Crystal, System, Method, Remark, Result
"Ir(CH2CHCH2)(CO)3_ad → Ir(CH2CCH2)(CO)3_ad + H_ad on IrSi (011) (Si-terminated, axes b < a < c)", -, rev-vdW-DF2, this method missed its lab check, "activation energy from the adsorbed reactant 1.45 eV; apparent activation barrier, referenced to the gas-phase reactant -1.49 eV"
clean Cu(111), "reaction RuCp2 → C10H9Ru* + H* (by C-H scission; RuCp2 = bis(cyclopentadienyl)ruthenium) at a full inhibitor layer of acetylacetone (enol) (bound by Hacac → C5H7O2* + ½ H2; 2.7 per nm²), 1.48 nm² cell", r²SCAN+rVV10, "the inhibitors move aside, over an unknown barrier", atoms-in-molecules (AIM) charge of the reacting C atom at the transition state -0.27 e; atoms-in-molecules (AIM) charge of the reacting H atom at the transition state -0.06 e